At the HSE06 level, NiGa₃ (space group P4₂/mnm, No. 136) shows a computed band gap of 0.00 eV.
According to PBEsol, Tl₃NaS₂ (space group P4̄m2, No. 115) has a volume of 29.1 Å³/atom.
According to PET-OMAD-S (machine-learned potential), Pd₂GaPb₃ (space group Fmm2, No. 42) has a bulk modulus of 75 GPa.
According to MS-PBEl, CaAuBi (space group P6₃mc, No. 186) ((0001) biaxial strain, ε = +3%) has a reflectance at 589 nm of 53.20 %, a refractive index at 589 nm of 4.554, an extinction coefficient at 589 nm of 2.842, a refractive index at 193 nm of 1.006 and an extinction coefficient at 193 nm of 2.003.
At the PBEsol level, AuLi2 (space group Immm) shows a density of 7.880 g/cm³, a mean distance to the nearest neighbour of 2.652 Å, a lattice constant a of 2.767 Å, a lattice constant b of 3.942 Å, a lattice constant c of 8.147 Å and a mean distance from the Li site to its 12 nearest neighbours of 2.762 Å.
According to PBEsol, Zr₂Ti₄GeAs₂ (space group Amm2, No. 38) (at p = 4.5 GPa) has a volume of 16.7 Å³/atom.
According to PET-OMAD-S (machine-learned potential), Ta₄AlPb (space group I422, No. 97) has a volume of 18.5 Å³/atom.
At the r2SCAN level, Zr₃Au₂In (space group P4/mmm, No. 123) (-1% [001] uniaxial strain) shows a density of states within about 0.2 eV of the Fermi level of 0.843 states/eV per atom and a uniaxial stress, positive in tension of -0.903 GPa.
At the LDA level, K₂GaH₅ (space group P4/mmm, No. 123) shows an elastic constant C33 of 76.85 GPa, an elastic constant C44 of 21.19 GPa, a Poisson's ratio (Hill average) of 0.211, a longitudinal speed of sound in a polycrystal of 4.668 km/s, a transverse speed of sound in a polycrystal of 2.824 km/s and an elastic Debye temperature of 385.6 K.
According to r2SCAN+SOC, MoRh₆Ga (space group P4/mmm, No. 123) (under uniaxial strain of +2.4% in the [100] direction, other dimensions fixed) has a density of states within about 0.2 eV of the Fermi level of 0.639 states/eV per atom.
At the PET-MAD-S 1.6 (machine-learned potential) level, LiGeP (space group P6₃mc, No. 186) shows a formation energy of -0.37 eV/atom.
According to PBEsol, CaLaSn4 (space group F-43m) (remark: without LO-TO splitting) has a highest zone-center phonon frequency of 162 cm-1.